DFT results

formula & system & method & density of electronic states g(E) within roughly 0.4 eV on either side of the Fermi level [states/eV per atom] \\
\hline
CaC2-type yttrium dicarbide & La$_{\mathrm{Y}}$ center, 1 in 8 & LDA & 0.279 \\